DFT results

| Crystal | Symmetry | Case | Method | Remark | Result |
|---|---|---|---|---|---|
| Sn5S2Se3 | C2/m | Sb substituting for S, 1 in 6 | DFT (PBE) | - | lattice parameter along the a axis 7.409 Å; cell length b 4.233 Å; lattice parameter c 17.64 Å; ⟨dNN⟩ (dopant site, 6-fold coordination) 3.055 Å; per-atom volume change ΔV/V0 2.538 % |
| In2Sc2YN5 | No. 71 | - | DFT (PBE) | - | lattice parameter along the a axis 3.301 Å; cell length b 4.708 Å; lattice parameter c 16.47 Å |
| ordered Sn0.25Ge0.25Si0.5O2 | No. 6 | - | r2SCAN meta-GGA | - | lattice parameter along the a axis 4.354 Å; cell length b 2.863 Å; lattice parameter c 8.863 Å; mass density 5.644 g cm⁻³; average nearest-neighbor distance 1.829 Å; mean bond length at the Ge site for 6-fold coordination 1.887 Å |
| ordered Ga0.75Al0.25P0.25As0.75 | No. 160 | - | DFT (PBEsol) | - | lattice parameter along the a axis 3.967 Å; lattice parameter c 38.88 Å |
| CrFeO3 | R-3 | Ni substituting for Fe, 1 in 8 | r2SCAN meta-GGA | - | lattice parameter along the a axis 4.990 Å; lattice parameter c 13.61 Å; ⟨dNN⟩ (dopant site, 3-fold coordination) 1.988 Å; per-atom volume change ΔV/V0 -0.592 % |
| Ga3PAs2 | No. 44 | - | DFT (PBE) | - | lattice parameter along the a axis 4.006 Å; cell length b 12.02 Å; lattice parameter c 5.663 Å; mass density 4.751 g cm⁻³; average nearest-neighbor distance 2.421 Å; closest atom–atom distance 2.388 Å |
| InGaO3 | P1 | Hg substituting for Ga (4-fold site), 1 in 6 | DFT (PBE) | - | lattice parameter along the a axis 3.278 Å; cell length b 6.578 Å; lattice parameter c 6.417 Å; ⟨dNN⟩ (dopant site, 4-fold coordination) 2.220 Å; per-atom volume change ΔV/V0 2.500 % |
| ordered SnS0.2Se1.8 | No. 156 | point defect Sb_Se (site 8 of 9), substitution level 1/27 | PBE+D3(BJ) | - | lattice parameter along the a axis 3.851 Å; lattice parameter c 29.34 Å; ⟨dNN⟩ (dopant site, 3-fold coordination) 2.953 Å; per-atom volume change ΔV/V0 -0.558 % |
| MgMnN2 | I-42d | Li substituting for Mg, 25% Li | DFT (PBEsol) | doubtful | lattice parameter along the a axis 4.519 Å; lattice parameter c 8.516 Å; ⟨dNN⟩ (dopant site, 4-fold coordination) 2.105 Å; per-atom volume change ΔV/V0 -1.227 % |
| AuPt7 | No. 225 | point defect Ni_Pt (next to 12 Pt), substitution level 1/28 | DFT (PBEsol) | - | lattice parameter along the a axis 7.853 Å; ⟨dNN⟩ (dopant site, 12-fold coordination) 2.738 Å; per-atom volume change ΔV/V0 -0.742 % |
| TaTiC2 | No. 166 | - | DFT (PBEsol) | - | lattice parameter along the a axis 3.097 Å; lattice parameter c 15.12 Å |
| PdPtSi2 | No. 26 | - | DFT-LDA | - | lattice parameter along the a axis 3.536 Å; cell length b 5.933 Å; lattice parameter c 5.510 Å; mass density 10.28 g cm⁻³; average nearest-neighbor distance 2.406 Å; closest atom–atom distance 2.392 Å |
| ordered W0.5Mo0.5SSe | No. 156 | - | PBE+D3(BJ) | - | lattice parameter along the a axis 3.212 Å; lattice parameter c 12.43 Å |
| TaCrSe4 | No. 187 | point defect Zr_Ta, substitution level 1/4 | rev-vdW-DF2 | doubtful | lattice parameter along the a axis 3.363 Å; lattice parameter c 12.75 Å; ⟨dNN⟩ (dopant site, 6-fold coordination) 2.649 Å; per-atom volume change ΔV/V0 1.760 % |
| GeTiO3 | R-3 | - | r2SCAN+rVV10 | - | lattice parameter along the a axis 4.966 Å; mass density 4.054 g cm⁻³; avg. interlayer spacing 6.463 Å |
| BaCu2PAs | I4mm | Si substituting for As, 1 in 5 | DFT (PBEsol) | - | lattice parameter along the a axis 4.132 Å; lattice parameter c 11.10 Å; ⟨dNN⟩ (dopant site, 4-fold coordination) 2.390 Å; per-atom volume change ΔV/V0 -1.826 % |